compound, space group, theory, surface energy [J/m²]
(310)-oriented Mg3GaN surface, Pm-3m, r²SCAN+rVV10, 1.2